GGA-PBEsol run on hexagonal Co3Cu in P-6m2 finished: formation energy from the elements = 0.07 eV per atom
rVV10 run on cubic LaRuZn4 in F-43m finished: lowest zone-center optical phonon frequency (negative if imaginary) = 74.73 cm-1
revTPSS run on Mg2Al in Cmcm finished: formation energy from the elements = 0.04 eV per atom
HSE run on Heusler Co2MnSi, +2.4% biaxial strain in the (001) plane finished: calculated band-gap energy = 0.00 eV [measured: unstrained Co2MnSi (full-Heusler, Fm-3m): band gap 0 eV (metallic, no gap)]
r²SCAN run on cubic O6Pb2ScTa finished: volume per atom = 13.5 Å^3/atom
HSE run on BaSr3SeTe3 in Amm2, +2% biaxial strain in the (010) plane finished: volume per atom = 38.6 Å^3/atom
HSE run on hexagonal Pt2SnU in P6_3/mmc finished: total magnetic moment per atom = 0.54 Bohr magnetons per atom
GFN1-xTB (tight binding) run on monoclinic Mo2S8TaW in Cm, -3.6% biaxial strain in the (100) plane finished: density of states within about 0.4 eV of the Fermi energy = 0.374 states/eV per atom, energy difference ΔE with respect to the unstrained lattice = 30.82 meV atom⁻¹, avg. in-plane stress (+ = tension) = -8.584 GPa
r²SCAN run on orthorhombic AsGa6P5 in C222, +0.8% uniaxial strain along [010] finished: unit cell dimension a = 5.472 Å, lattice parameter b = 16.58 Å, cell length c = 5.473 Å, D_calc = 4.336 g/cm3, ⟨d_NN⟩ = 2.370 Å, shortest Ga–X distance (X in the first shell) = 2.363 Å
GGA-PBEsol run on monoclinic Ag2NaS3SeV in Cm finished: formation energy from the elements = -0.57 eV per atom
r²SCAN run on CaLaAgS2Se in Cmcm finished: formation energy from the elements = -1.78 eV per atom
HSE run on ZrPdAuPb in F-43m finished: calculated band-gap energy = 0.00 eV
optB86b-vdW run on trigonal NbS3SeW in P3m1 (remark: doubtful: it includes the strain energy of another functional's geometry) finished: formation energy from the elements = -0.99 eV per atom
MACE-MPA-0 (machine-learned potential) run on rhombohedral Co3MoSi4 in R3 finished: volume per atom = 11.8 Å^3/atom
GGA-PBEsol run on cristobalite-type GeO2 in P4_12_12 finished: static dielectric constant κ = 5.7 [measured: GeO2 (phase not stated): static permittivity 7.44 (in the basal plane, 298 K, infrared)]
r2SCAN+D3(BJ) run on trigonal GaIn2SSe2 in P3m1, +2.4% shear strain between [1-100] and [0001] finished: directionally averaged hole effective mass (harmonic mean) = 0.293 m_0, energy difference ΔE with respect to the unstrained lattice = 0.494 meV atom⁻¹, shear stress σ_s = 0.265 GPa